Relaxed structures from a DFT study of Ge at the Σ13 (320)[001] symmetric tilt grain boundary in fcc Cu

They can include metastable forms and reference structures, such as a clean host or a free molecule. Learned potentials proposed many of the starting structures, and made any amorphous part.

A slab (Cu150Ge), relaxed in r2SCAN with the first 24 atoms held:
151
Lattice="5.3635 6.4461 0 -5.3635 6.4461 0 0 0 37.28" pbc="T T F"
Cu 0.001 3.443 16.398
Cu -1.787 9.889 16.398
Cu 1.788 9.889 16.398
Cu 0.001 1.024 16.873
Cu -1.787 7.47 16.873
Cu 1.788 7.47 16.873
Cu -1.787 4.942 17.011
Cu 1.788 4.942 17.011
Cu 0.001 11.388 17.011
Cu -1.787 2.52 18.138
Cu 1.788 2.519 18.138
Cu -3.575 6.287 18.144
Cu 0.001 6.287 18.144
Cu 3.576 6.287 18.144
Cu 0.001 8.966 18.138
Cu -1.787 4.937 19.281
Cu 1.788 4.937 19.281
Cu 0.001 11.383 19.281
Cu 0.001 1.023 19.424
Cu -1.787 7.469 19.424
Cu 1.788 7.469 19.424
Cu 0.001 3.444 19.907
Cu -1.787 9.89 19.907
Cu 1.788 9.89 19.907
Ge -1.785 10.364 5.979
Cu -0.034 1.469 6.495
Cu -1.786 7.944 6.451
Cu 1.827 7.916 6.495
Cu 1.834 5.446 6.881
Cu -1.785 5.483 6.932
Cu -0.042 11.892 6.881
Cu 1.746 2.968 7.32
Cu 0.046 9.414 7.321
Cu -1.785 2.99 7.364
Cu -3.589 6.928 7.803
Cu 0.018 6.929 7.803
Cu 3.578 6.951 7.862
Cu -3.573 4.464 8.279
Cu 0.002 4.465 8.28
Cu 3.578 4.478 8.418
Cu 0.003 2 8.858
Cu -1.786 8.442 8.857
Cu 1.789 8.446 8.858
Cu -1.786 5.968 9.33
Cu 1.775 5.963 9.349
Cu 0.017 12.409 9.349
Cu -1.786 3.483 9.822
Cu 1.774 3.476 9.82
Cu 0.017 9.922 9.819
Cu -3.571 7.453 10.338
Cu -0.002 7.452 10.338
Cu 3.577 7.441 10.355
Cu -3.566 4.964 10.796
Cu -0.007 4.964 10.796
Cu 3.577 4.967 10.834
Cu -0.002 2.482 11.332
Cu -1.786 8.936 11.329
Cu 1.792 8.928 11.333
Cu 0.01 0.011 11.829
Cu -1.786 6.462 11.814
Cu 1.779 6.457 11.829
Cu -1.787 3.961 12.285
Cu 1.783 3.963 12.28
Cu 0.007 10.409 12.28
Cu 3.577 7.947 12.849
Cu -3.574 7.951 12.849
Cu 0 7.951 12.849
Cu -3.567 5.46 13.262
Cu -0.006 5.46 13.262
Cu 3.577 5.468 13.275
Cu 0 2.971 13.833
Cu -1.787 9.421 13.832
Cu 1.789 9.416 13.832
Cu 0.003 0.527 14.325
Cu -1.788 6.975 14.318
Cu 1.786 6.973 14.325
Cu -1.787 4.437 14.707
Cu 1.787 4.442 14.7
Cu 0.003 10.889 14.7
Cu -3.574 8.465 15.41
Cu -0.001 8.465 15.411
Cu 3.576 8.461 15.408
Cu -3.574 5.969 15.692
Cu -0.002 5.968 15.692
Cu 3.576 5.969 15.699
Cu -3.575 5.969 20.595
Cu 0 5.969 20.596
Cu 3.576 5.969 20.597
Cu -3.575 8.464 20.885
Cu 0.001 8.464 20.885
Cu 3.576 8.464 20.881
Cu -1.786 4.443 21.593
Cu 1.789 4.444 21.594
Cu 0.001 10.889 21.593
Cu 0.001 0.528 21.972
Cu -1.787 6.975 21.972
Cu 1.789 6.974 21.972
Cu 0.001 2.974 22.46
Cu -1.787 9.42 22.46
Cu 1.79 9.421 22.459
Cu -3.574 5.464 23.027
Cu 0.001 5.464 23.027
Cu 3.577 5.464 23.029
Cu -3.574 7.954 23.444
Cu 0.002 7.954 23.444
Cu 3.577 7.954 23.443
Cu -1.786 3.966 24.017
Cu 1.79 3.967 24.016
Cu 0.001 10.413 24.016
Cu 0.001 0.017 24.469
Cu -1.787 6.462 24.469
Cu 1.79 6.462 24.469
Cu 0.002 2.489 24.96
Cu -1.787 8.935 24.96
Cu 1.789 8.935 24.959
Cu -3.575 4.967 25.486
Cu 0.001 4.968 25.486
Cu 3.577 4.967 25.488
Cu -3.574 7.456 25.946
Cu 0.001 7.456 25.945
Cu 3.577 7.456 25.946
Cu -1.786 3.48 26.483
Cu 1.789 3.48 26.483
Cu 0.002 9.926 26.482
Cu -1.786 5.965 26.953
Cu 1.79 5.965 26.953
Cu 0.002 12.411 26.953
Cu 0.002 2.007 27.442
Cu -1.786 8.453 27.442
Cu 1.79 8.453 27.442
Cu -3.573 4.477 27.95
Cu 0.002 4.477 27.95
Cu 3.578 4.477 27.951
Cu -3.573 6.975 28.416
Cu 0.002 6.974 28.415
Cu 3.578 6.975 28.416
Cu -1.785 2.977 29
Cu 1.791 2.978 29
Cu 0.002 9.424 28.999
Cu -1.786 5.463 29.464
Cu 1.79 5.463 29.464
Cu 0.003 11.91 29.464
Cu 0.003 1.511 29.916
Cu -1.786 7.957 29.916
Cu 1.79 7.957 29.916
Cu 0.002 3.993 30.352
Cu -1.785 10.439 30.353
Cu 1.791 10.439 30.352
Cu -3.573 6.471 30.773
Cu 0.002 6.471 30.771
Cu 3.578 6.473 30.771

A slab (Cu149Ge), relaxed in r2SCAN with the first 24 atoms held:
150
Lattice="5.3635 6.4461 0 -5.3635 6.4461 0 0 0 37.28" pbc="T T F"
Cu 0.001 3.443 16.398
Cu -1.787 9.889 16.398
Cu 1.788 9.889 16.398
Cu 0.001 1.024 16.873
Cu -1.787 7.47 16.873
Cu 1.788 7.47 16.873
Cu -1.787 4.942 17.011
Cu 1.788 4.942 17.011
Cu 0.001 11.388 17.011
Cu -1.787 2.52 18.138
Cu 1.788 2.519 18.138
Cu -3.575 6.287 18.144
Cu 0.001 6.287 18.144
Cu 3.576 6.287 18.144
Cu 0.001 8.966 18.138
Cu -1.787 4.937 19.281
Cu 1.788 4.937 19.281
Cu 0.001 11.383 19.281
Cu 0.001 1.023 19.424
Cu -1.787 7.469 19.424
Cu 1.788 7.469 19.424
Cu 0.001 3.444 19.907
Cu -1.787 9.89 19.907
Cu 1.788 9.89 19.907
Ge 1.789 7.923 6.427
Cu 0.03 1.516 6.515
Cu -1.813 7.962 6.515
Cu -1.806 5.484 6.942
Cu 1.79 5.482 6.915
Cu 0.023 11.93 6.942
Cu -1.82 2.983 7.334
Cu 0.037 9.43 7.334
Cu 1.79 3.004 7.367
Cu -0.013 6.943 7.827
Cu 3.593 6.942 7.826
Cu -3.573 6.954 7.846
Cu -0.012 4.448 8.262
Cu 3.593 4.448 8.262
Cu -3.573 4.465 8.308
Cu -0.003 2.011 8.871
Cu 1.79 8.45 8.912
Cu -1.781 8.458 8.871
Cu 1.79 5.962 9.331
Cu 0.003 12.406 9.35
Cu -1.787 5.961 9.351
Cu -1.783 3.486 9.824
Cu 1.79 3.493 9.821
Cu -0.002 9.932 9.824
Cu 3.582 7.447 10.35
Cu -0.004 7.447 10.35
Cu -3.574 7.453 10.352
Cu -3.574 4.962 10.802
Cu 0.005 4.967 10.79
Cu 3.574 4.966 10.79
Cu 0.004 2.489 11.337
Cu -1.789 8.934 11.336
Cu 1.789 8.935 11.356
Cu 0.001 0.012 11.828
Cu -1.787 6.458 11.828
Cu 1.79 6.46 11.814
Cu -1.781 3.966 12.283
Cu 1.789 3.964 12.282
Cu -0.005 10.411 12.283
Cu -3.574 7.95 12.853
Cu -0.001 7.951 12.853
Cu 3.58 7.951 12.852
Cu -3.574 5.458 13.26
Cu 0.003 5.46 13.262
Cu 3.575 5.461 13.261
Cu 0.003 2.971 13.837
Cu -1.789 9.418 13.837
Cu 1.789 9.423 13.845
Cu 0.001 0.526 14.322
Cu -1.787 6.972 14.322
Cu 1.789 6.973 14.316
Cu -1.784 4.44 14.704
Cu 1.788 4.44 14.704
Cu -0.001 10.886 14.703
Cu -3.575 8.462 15.412
Cu 0 8.463 15.41
Cu 3.576 8.463 15.41
Cu -3.575 5.965 15.69
Cu 0.002 5.967 15.694
Cu 3.575 5.967 15.694
Cu -3.575 5.97 20.596
Cu 0 5.969 20.596
Cu 3.577 5.968 20.597
Cu -3.575 8.465 20.882
Cu 0 8.464 20.886
Cu 3.576 8.464 20.885
Cu -1.787 4.444 21.593
Cu 1.789 4.444 21.592
Cu 0.001 10.89 21.593
Cu 0.001 0.53 21.971
Cu -1.787 6.976 21.972
Cu 1.789 6.976 21.97
Cu 0.001 2.975 22.459
Cu -1.787 9.421 22.46
Cu 1.789 9.422 22.458
Cu -3.574 5.466 23.027
Cu 0.001 5.466 23.028
Cu 3.577 5.465 23.028
Cu -3.574 7.955 23.442
Cu 0.001 7.955 23.445
Cu 3.577 7.955 23.444
Cu -1.786 3.968 24.016
Cu 1.789 3.968 24.015
Cu 0.001 10.415 24.015
Cu 0.001 0.019 24.468
Cu -1.786 6.465 24.469
Cu 1.789 6.465 24.467
Cu 0.001 2.491 24.959
Cu -1.787 8.937 24.959
Cu 1.789 8.938 24.958
Cu -3.574 4.97 25.486
Cu 0.001 4.97 25.487
Cu 3.577 4.97 25.487
Cu -3.574 7.459 25.944
Cu 0.001 7.459 25.946
Cu 3.577 7.458 25.946
Cu -1.786 3.483 26.482
Cu 1.789 3.483 26.482
Cu 0.001 9.929 26.481
Cu -1.786 5.968 26.952
Cu 1.789 5.968 26.951
Cu 0.002 12.414 26.952
Cu 0.002 2.01 27.441
Cu -1.786 8.456 27.442
Cu 1.79 8.456 27.44
Cu -3.573 4.48 27.949
Cu 0.002 4.48 27.95
Cu 3.578 4.481 27.949
Cu -3.574 6.978 28.414
Cu 0.002 6.978 28.415
Cu 3.578 6.978 28.414
Cu -1.785 2.981 28.998
Cu 1.79 2.981 28.998
Cu 0.002 9.427 28.998
Cu -1.786 5.467 29.463
Cu 1.79 5.467 29.462
Cu 0.003 11.913 29.463
Cu 0.003 1.514 29.915
Cu -1.786 7.961 29.915
Cu 1.79 7.961 29.914
Cu 0.002 3.996 30.351
Cu -1.785 10.443 30.35
Cu 1.791 10.443 30.351
Cu -3.573 6.476 30.771
Cu 0.002 6.476 30.77
Cu 3.578 6.476 30.769

A slab (Cu149Ge), relaxed in r2SCAN with the first 24 atoms held:
150
Lattice="5.3635 6.4461 0 -5.3635 6.4461 0 0 0 37.28" pbc="T T F"
Cu 0.001 3.443 16.398
Cu -1.787 9.889 16.398
Cu 1.788 9.889 16.398
Cu 0.001 1.024 16.873
Cu -1.787 7.47 16.873
Cu 1.788 7.47 16.873
Cu -1.787 4.942 17.011
Cu 1.788 4.942 17.011
Cu 0.001 11.388 17.011
Cu -1.787 2.52 18.138
Cu 1.788 2.519 18.138
Cu -3.575 6.287 18.144
Cu 0.001 6.287 18.144
Cu 3.576 6.287 18.144
Cu 0.001 8.966 18.138
Cu -1.787 4.937 19.281
Cu 1.788 4.937 19.281
Cu 0.001 11.383 19.281
Cu 0.001 1.023 19.424
Cu -1.787 7.469 19.424
Cu 1.788 7.469 19.424
Cu 0.001 3.444 19.907
Cu -1.787 9.89 19.907
Cu 1.788 9.89 19.907
Cu 0.003 1.497 6.512
Cu -1.785 7.943 6.51
Cu 1.789 7.943 6.51
Cu -1.785 5.474 6.939
Cu 1.789 5.474 6.94
Cu 0.002 11.92 6.939
Cu -1.786 2.986 7.36
Cu 1.79 2.986 7.36
Cu 0.002 9.432 7.359
Cu -3.573 6.943 7.83
Cu 0.002 6.944 7.83
Cu 3.577 6.944 7.83
Cu -3.573 4.455 8.281
Cu 0.002 4.455 8.283
Cu 3.578 4.455 8.282
Cu 0.002 2.005 8.867
Cu -1.786 8.451 8.866
Cu 1.79 8.451 8.866
Cu -1.786 5.96 9.347
Cu 1.79 5.96 9.347
Cu 0.002 12.407 9.347
Cu -1.786 3.484 9.825
Cu 1.79 3.484 9.825
Cu 0.002 9.931 9.825
Cu -3.574 7.448 10.348
Cu 0.001 7.449 10.347
Cu 3.577 7.449 10.348
Cu -3.574 4.962 10.796
Cu 0.001 4.962 10.798
Cu 3.577 4.962 10.797
Cu 0.001 2.486 11.334
Cu -1.786 8.933 11.334
Cu 1.789 8.932 11.333
Cu 0.001 0.012 11.823
Cu -1.787 6.458 11.823
Cu 1.789 6.458 11.824
Cu -1.787 3.962 12.286
Cu 1.789 3.962 12.284
Cu 0.001 10.409 12.285
Cu -3.574 7.95 12.851
Cu 0.001 7.95 12.851
Cu 3.577 7.95 12.851
Cu -3.574 5.46 13.258
Cu 0.001 5.46 13.259
Cu 3.577 5.46 13.259
Cu 0.002 2.971 13.834
Cu -1.787 9.417 13.834
Cu 1.789 9.417 13.833
Cu 0.001 0.526 14.319
Cu -1.786 6.972 14.32
Cu 1.789 6.972 14.32
Cu -1.786 4.439 14.704
Cu 1.79 4.44 14.704
Cu 0.001 10.886 14.704
Cu -3.575 8.463 15.412
Cu 0.001 8.463 15.411
Cu 3.576 8.463 15.412
Cu -3.575 5.968 15.69
Cu 0.001 5.968 15.691
Cu 3.577 5.968 15.692
Cu -3.575 5.97 20.594
Cu 0 5.969 20.596
Cu 3.577 5.97 20.595
Cu -3.575 8.464 20.888
Cu 0.001 8.465 20.885
Cu 3.576 8.466 20.883
Cu -1.788 4.444 21.593
Cu 1.789 4.445 21.593
Cu 0.001 10.891 21.593
Cu 0 0.532 21.973
Cu -1.786 6.977 21.973
Cu 1.788 6.978 21.972
Cu 0.001 2.977 22.459
Cu -1.787 9.423 22.459
Cu 1.788 9.424 22.468
Cu -3.574 5.471 23.023
Cu 0.002 5.468 23.026
Cu 3.577 5.468 23.025
Cu -3.574 7.955 23.448
Cu 0.003 7.958 23.444
Cu 3.576 7.958 23.444
Cu -1.785 3.972 24.015
Cu 1.789 3.97 24.015
Cu 0 10.417 24.014
Cu 0 0.022 24.47
Cu -1.784 6.468 24.471
Cu 1.789 6.468 24.469
Cu 0.002 2.493 24.958
Cu -1.787 8.939 24.958
Cu 1.79 8.941 24.972
Cu -3.574 4.971 25.482
Cu 0.003 4.973 25.483
Cu 3.576 4.973 25.483
Cu 0.002 7.463 25.95
Cu -3.574 7.456 25.951
Cu 3.577 7.462 25.95
Cu -1.782 3.482 26.484
Cu 1.789 3.483 26.478
Cu -0.002 9.928 26.484
Cu -1.782 5.969 26.954
Cu 1.79 5.974 26.951
Cu -0.002 12.415 26.954
Cu 0.002 2.009 27.446
Cu -1.786 8.456 27.445
Cu 1.79 8.458 27.456
Cu -3.573 4.485 27.937
Cu 0.009 4.484 27.945
Cu 3.571 4.485 27.945
Cu -3.573 6.974 28.417
Cu 0.003 6.987 28.42
Cu 3.577 6.987 28.42
Cu -1.766 2.988 29.011
Cu 1.79 2.985 28.987
Cu -0.016 9.434 29.011
Cu -1.767 5.462 29.466
Cu 1.791 5.5 29.459
Cu -0.016 11.909 29.466
Cu 0.029 1.51 29.918
Cu -1.811 7.956 29.918
Cu 1.79 7.991 29.966
Cu 0.047 4.006 30.355
Cu -1.829 10.452 30.354
Ge 1.791 10.42 30.462
Cu -3.573 6.421 30.788
Cu 0 6.49 30.775
Cu 3.58 6.489 30.775
